Simulation summary

crystal, symmetry, functional, gain of a spin spiral over the lowest collinear order [meV per magnetic atom], angle from collinear of the spiral's nearest spins that turn [°], twist of the spin spiral [° per nm]
MnNiZr, #38, r²SCAN, 0.0, 0.00, 0